Calculated properties

crystal & space group & case & theory & remark & distance between the Ru-O neighbours that the load stretches most (at 28% shear strain) [Å] & distance between the Ru-O neighbours that the load stretches most (at 28.9% shear strain) [Å] \\
\hline
RuO$_2$ & P4$_2$/mnm & rutile-type structure, shear on (110) along [001], other stresses relaxed & r2SCAN & run without spin, though a magnetic state lies lower at the highest stress; past the first instability in r2SCAN & 2.090 & 2.102 \\